## isolated Ni adatom on H-terminated Si(100)-(2×1) (one H per dimer atom)
r²SCAN+rVV10 results
remark: the saddle lies beneath the surface
distance to the nearest Si atom (at the easiest hop's saddle): 2.15 Å
height above the clean surface's outermost atom (at the easiest hop's saddle): -2.17 Å
Bader charge (at the easiest hop's saddle): -0.82 e